Computed values

MACE-MPA-0 (machine-learned potential) run on CoNiB2 [C2/m] finished: bulk modulus B = 254 GPa
PBE run on monoclinic CdHgZnTe3 [Cm] finished: bulk modulus B = 37 GPa
PET-OMAD-S (machine-learned potential) run on HgMg5S4Se2 [Cm] finished: bulk modulus B = 53 GPa
SevenNet-l3i5 (machine-learned potential) run on rhombohedral MgRuN2 [R3m] finished: bulk modulus B = 141 GPa